As on Ga's site next to B on Ga's site in zinc-blende GaAs (F-43m) (charge +1, Cs symmetry, local vibrational mode: the highest of 3) was studied in RPBE at r2SCAN's lattice, where its harmonic vibrational frequency (64-site supercell, single k-point) equals 539 cm⁻¹.
The band of the wag of SiH2 bonded to Ge and Si (one mode per cell) at the reacting site after the step Si2H6(g) → Si2H5* + H* (at two bonded surface atoms (bare Si and bare Ge)) on Si(110) slab with H atoms on the remaining surface sites (lateral cell size 1.3 nm²) was studied in rev-vdW-DF2 (remark: the product may have lower forms), where its harmonic frequency ω equals 698 cm⁻¹.
Within rev-vdW-DF2, the band of the Ru-F stretch of F bonded to Ru and W (mixed with the Ru-W stretch of W bonded to four F and three Ru; one mode per cell) at the reacting site before the step WF4* → WF3* + F* (earlier: WF6 dissociates at its bond to F, then the fragment gives F to the face) on pristine Ru(0001) slab (lateral cell size 1.0 nm²) (remark: such values missed their lab check in r2SCAN+rVV10) is found to have a harmonic frequency ω of 287 cm⁻¹.
A gain peak (mostly the C-C stretch of CH3 bonded to C; the lower in wavenumber of 2 such) in the infrared difference spectrum (after less before, reacting groups only, field normal to the surface, 20 cm-1 line width) of the step O-H* + Hf(NEtMe)4 → O-Hf(NEtMe)3* + HNEtMe on α-cristobalite SiO2(101) with 4.9 single silanols per nm² (1.6 nm² cell) was studied in r2SCAN+rVV10 (remark: such values missed their lab check in r2SCAN+rVV10; the product may have lower forms), where its harmonic frequency ω equals 1039 cm⁻¹.
The band of the antisymmetric Ga-N stretch of N bonded to three Ga and Hf (mixed with the motion of the slab's own bonds; Ga-N stretch of N bonded to three Ga and Hf; the 2nd highest in wavenumber of 3 such; 2 modes per cell) at the reacting site after the step HfCl4 → HfCl3* + Cl* on bare GaN(10-10) (lateral cell size 1.0 nm²) was studied in rev-vdW-DF2 (remark: the product may have lower forms), where its intensity-weighted harmonic frequency ΣI_iω_i/ΣI_i equals 600 cm⁻¹.
The band of the free N-H stretch of weakly hydrogen-bonded NH2 bonded to Si (one mode per cell) at the reacting site before the step N-HfCl2(NH2)* + NH3 → N-HfCl(NH2)2* + HCl (earlier: HfCl4 binds at N-H and loses Cl as HCl, then NH3 replaces the grafted group's Cl with NH2, releasing HCl) on β-Si3N4(0001) with 6.0 NH2 and 6.0 NH per nm² (1.5 nm² cell) was studied in r2SCAN+rVV10 (remark: such values missed their lab check in r2SCAN+rVV10), where its harmonic frequency ω equals 3548 cm⁻¹ and its harmonic wavenumber with deuterium substituted for hydrogen equals 2604 cm⁻¹.
The band of the O-H stretch of weakly hydrogen-bonded OH bonded to two Zn (the lower in wavenumber of 2 such; one mode per cell) at the reacting site before the step O-MoO2Cl* + H2O → O-MoO2(OH)* + HCl (earlier: MoO2Cl2 binds at O-H and loses Cl as HCl) on a-InGaZnO4 terminated by OH at an areal density of 6.9 nm⁻² (lateral cell size 1.2 nm²) was studied in rev-vdW-DF2 (remark: such values missed their lab check in r2SCAN+rVV10; one small patch, and a learned potential made the glass), where its harmonic frequency ω equals 3297 cm⁻¹.
Within PBEsol at r2SCAN's lattice, a complex of N substituting for O and Ti substituting for Hf in ordered Hf0.5Zr0.5O2 (Pc, #7) (polar orthorhombic phase, Hf and Zr in alternate (001) planes, charge +1, at a 3-fold site of O, C1 symmetry, local vibrational mode: the only one, mainly a stretch of O-N) (remark: its lab check passed, but had no case like this; may lie within the host's longitudinal optical band) is found to have a harmonic frequency ω of 843 cm⁻¹.